Calculated properties

In–O bond cleavage in In(OH)$_2$(H$_2$O)-OIn(OH)$_2$(H$_2$O) (a cluster model of In$_2$O$_3$) by HCl in aqueous solution, explicit solvation by 3 extra waters, 1 molar etchant in preassociated form, bond from metal to entering group formed first | ωB97M-V/SMD//B3LYP-D4 (remark: this method missed its lab check; the change with temperature is unreliable; the metal has fewer neighbors than in many solids, so may react far more easily than its film; the metal may hold too few waters; ωB97M-V's barriers on metals are below measured ones; forms with a further bridge, which can be much lower, were left out) | activation free energy at 80 °C (largest rise from the reactants or any earlier minimum): 37.1 kJ mol⁻¹ | log10 of the Eyring rate constant per bond (s⁻¹) at 80 °C and 1 M preassociated etchant: 7.4
NiAl (Pm-3m), surface step running in the [011] direction on the (100) facet with aluminum termination, unreconstructed, one layer high, from the vicinal (2 -1 1) surface with terraces 4.0 Å wide, third lowest-energy edge termination in PBEsol at midway chemical potentials, whose least coordinated atom is Al with 4 neighbours, with 1 more Al atom per period than the crystal and its terraces would have | LDA on rescaled PBEsol geometries (remark: such dipoles came out smaller than the few measured ones) | dipole moment per step-edge period μ$_{step}$ (positive for a work function decrease): -0.205 D
unimolecular decomposition of In(SiCl$_3$)Cl$_2$(g) to In(SiCl$_3$)Cl(g) and Cl(g) | PBE0-D3(BJ)//ωB97X-D3(BJ) (remark: not checked against measurements) | bond dissociation energy at 0 K: 3.73 eV
gaseous Zr(OiPr)2, name: diisopropoxozirconium | binary-encounter-Bethe (BEB) theory on Hartree-Fock orbitals with an ωB97M-V threshold (remark: not checked against measurements; Hartree-Fock's electronic state may differ from DFT's; a ground state's spin is unsure; spin-contaminated) | Maxwellian EII rate coefficient at kT_e = 2 eV: 3.1e-15 m³/s | Maxwellian EII rate coefficient at kT_e = 3 eV: 1.2e-14 m³/s | Maxwellian EII rate coefficient at kT_e = 5 eV: 4.7e-14 m³/s | Maxwellian EII rate coefficient at kT_e = 10 eV: 1.9e-13 m³/s